With HSE06, we obtain for orthorhombic Mg3MoP4 (#31) (-0.5% strain applied along the [100] axis) a lowest q = 0 optical phonon frequency ν_opt (minus sign if imaginary) of 58.39 1/cm. With optB88-vdW, we obtain for tetragonal RbBr2 (#139) a lowest q = 0 optical phonon frequency ν_opt (minus sign if imaginary) of 22.20 1/cm. With HSE06, we obtain for trigonal SnSiC (#164) (+1.5% strain applied along the [1-100] axis) a lowest q = 0 optical phonon frequency ν_opt (minus sign if imaginary) of 79.23 1/cm. With GGA-PBEsol, we obtain for Si2CN4 (Aea2) (+2.25% shear strain between [001] and [100]) a lowest q = 0 optical phonon frequency ν_opt (minus sign if imaginary) of 94.92 1/cm, an average high-frequency dielectric constant of 3.570 and an isotropically averaged refractive index n(λ → ∞) of 1.889. Calculations on tetragonal YNi2SiP (#107) with MACE-MPA-0 (machine-learned potential) yield a lowest q = 0 optical phonon frequency ν_opt (minus sign if imaginary) of 126.5 1/cm. With MACE-MPA-0 (machine-learned potential), we obtain for rhombohedral LiLuC2O6 (#148) a lowest q = 0 optical phonon frequency ν_opt (minus sign if imaginary) of 104.2 1/cm. With GGA-PBEsol, we obtain for orthorhombic In2Al2NSb3 (#25) a lowest q = 0 optical phonon frequency ν_opt (minus sign if imaginary) of 30.82 1/cm. Calculations on monoclinic C2H6Zn (#14) (pressure: 2 GPa) with r²SCAN+D3(BJ) yield a lowest q = 0 optical phonon frequency ν_opt (minus sign if imaginary) of 65.48 1/cm. With GGA-PBEsol, we obtain for tetragonal Sc4AgAl3 (#139) a lowest q = 0 optical phonon frequency ν_opt (minus sign if imaginary) of 56.92 1/cm. With r²SCAN, we obtain for Na2CaGeCl6 (R3) (at 0.5 GPa) a lowest q = 0 optical phonon frequency ν_opt (minus sign if imaginary) of 80.24 1/cm, an average high-frequency dielectric constant of 3.132, an isotropically averaged refractive index n(λ → ∞) of 1.770 and a n_e − n_o of 0.004. Calculations on chalcopyrite CGSe (pressure: 4 GPa) with GGA-PBEsol yield a lowest q = 0 optical phonon frequency ν_opt (minus sign if imaginary) of 56.33 1/cm, a lattice thermal conductivity (κ_xx + κ_yy + κ_zz)/3 at room temperature of 10.49 W/(m K), a lattice contribution to the thermal conductivity normal to the c axis at room temperature of 10.36 W/(m K), a κ_L along the c axis at room temperature of 10.76 W/(m K) and an average lattice thermal conductivity of the isotopically pure crystal at room temperature of 10.66 W/(m K). With GGA-PBEsol, we obtain for monoclinic YScZn4 (#12) a lowest q = 0 optical phonon frequency ν_opt (minus sign if imaginary) of 55.45 1/cm. With GGA-PBEsol, we obtain for monoclinic hafnium(IV) oxide (#14) a lowest q = 0 optical phonon frequency ν_opt (minus sign if imaginary) of 116.0 1/cm, an average high-frequency dielectric constant of 4.949 and an isotropically averaged refractive index n(λ → ∞) of 2.225. Measurements on HfO2 (monoclinic, P21/c) find a refractive index of 1.88 (film, at 630 nm, sputtered 120 min, 410 nm thick, spectrophotometry). Measurements on HfO2 (phase not stated) find an electronic permittivity of 4 (refractive index squared). Calculations on WFe3 (Pm-3m) with HISS (remark: doubtful) yield a lowest q = 0 optical phonon frequency ν_opt (minus sign if imaginary) of 165.4 1/cm. With optB88-vdW, we obtain for hexagonal PtZn3 (#187) a lowest q = 0 optical phonon frequency ν_opt (minus sign if imaginary) of 64.05 1/cm. Calculations on rhombohedral lead disulfide (#166) (with the lattice vectors of SnS2) with rVV10 yield a lowest q = 0 optical phonon frequency ν_opt (minus sign if imaginary) of 18.20 1/cm.